Formula & Symmetry & Theory & Average volume per atom [A^3/atom] \\
\hline
CoP$_2$O$_7$ & P2$_1$ & r2SCAN+U & 11.5 \\